| Compound | Space group | Case | Theory | Remark | Result |
|---|---|---|---|---|---|
| TaZr3Ga2 | Fmm2, orthorhombic | - | MACE-MPA-0 (machine-learned potential) | - | energy of formation -0.38 eV/atom |
| YSc4GaN6 | Pmmm, orthorhombic | - | GGA-PBEsol | - | lowest optical phonon at the zone centre (negative if imaginary) -84.08 cm⁻¹ |
| BaPt2Zn2 | I4/mmm, tetragonal | at a pressure of 3 GPa | r²SCAN | without LO-TO splitting | top optical phonon 179 cm-1 |
| MgZn2In2Se6 | P1, triclinic | biaxial ε∥ = -1%, (100) plane | HSE | - | longest distance from Zn to its first shell of neighbours 2.556 Å; strain normal to the (100) plane 0.813 % |
| CdIn2GeSbAs3 | Cm, monoclinic | - | r²SCAN | doubtful: the gap is so narrow that the bands may be crossed or inverted | calculated band gap 0.04 eV |
| MgPb2I6 | C2/m, monoclinic | - | r2SCAN+rVV10 | - | lowest optical phonon at the zone centre (negative if imaginary) 15.14 cm⁻¹ |
| Li4Zr2Se3S3 | Cm, monoclinic | - | GGA-PBEsol | doubtful | mean electronic relative permittivity 7.529; long-wavelength refractive index (mean over directions) 2.744 |
| SiGe | Pmm2 | - | r2SCAN+rVV10 | - | calculated smallest direct gap 0.827 eV |